an extra Co atom in amorphous TeO2, charge 0, mean over cells by DD-PBE0 on r2SCAN geometries (remark: not checked against measurements; a learned potential made the glass) → barrier to migrate 10 Å from its lowest site 2.16 eV